Q: What does rev-vdW-DF2 give for atomic Ir adsorbed on Al/Ir-terminated IrAl(110) precovered with 5.9 Al(CH3) per nm² (1.02 nm² cell)?
A: The minimum bond length from adsorbed-species iridium to surface aluminum is 2.43 Å and the shortest Ir(adsorbate)–Ir(surface) bond length is 2.87 Å.